First-principles data

As₁₂Be₈GeP₄Sn₇ [P1] / r2SCANh / formation energy from the elements -0.27 eV/atom
orthorhombic BiCrO₃, (100)-oriented surface, atoms: as cut, against: GaAs / r2SCAN+U+rVV10 / IE (semilocal DFT) 6.51 eV / electron affinity χ from a semilocal functional 4.08 eV / conduction band offset relative to GaAs (semilocal DFT) 0.01 eV / hole barrier ΔEv from GaAs with a semi-local functional 1.38 eV / limiting barrier height for carriers from GaAs without a hybrid functional 0.01 eV
Pt₂Si₃ [P6₃/mmc], isolated Tl impurity / DFT-r2SCAN / ΔH_sol(Tl) 0.73 eV / solution energy of Tl referenced to its chemical potential at saturation 0.73 eV / ΔV per Tl atom 9.7 Å³ / Tl–vacancy binding energy 0.10 eV
beta-Bi₂Rh / r2SCAN+rVV10 / shear modulus G 20 GPa / Young's modulus E 52 GPa
soda niter (NNaO₃) / r2SCAN, with faces that a learned potential relaxed and DFT didn't / E_form of a 5 nm particle from MLFF-relaxed slabs not re-relaxed in DFT -0.973 eV/atom
Mg2TiIr3 [Cmmm] / DFT-r2SCAN / calculated energy gap 0.00 eV
Hf2SnC MAX phase [P63/mmc], (0001) surface / PET-MAD, on structures that it relaxed and DFT didn't (remark: on the Hf side of (0001), next to Hf) / activation energy for H₂O* dissociation (ML potential energies and geometries) 0.19 eV / MLIP transition-state energy for H₂O dissociation on MLIP-relaxed structures -0.776 eV / MLIP energy of adjacent coadsorbed H₂O fragments (MLIP-relaxed structures) -4.42 eV
CuKTe₂Zn [I-4m2], (103)-oriented surface / DFT-r2SCAN / γ_surf 0.20 J/m2